Computed values

RPBE on r2SCAN+rVV10 geometries predicts that a shorted metal-ferroelectric-metal structure of Pca2_1 HfO₂(111) with Ru(0001) as top and bottom electrodes (6 cation planes thick, hcp Ru strained to fit the film, abrupt single-domain model, polarization counted from cubic fluorite, with 1/2 O removed and 1/2 N added for each outermost cation at its top interface, polarized toward the top interface) (remark: not checked against measurements; includes any change in the interface's reconstruction) has an energy change from the stoichiometric interface (relative to O2 and N2 at 0 K, uncorrected) of 2.00 eV per O replaced.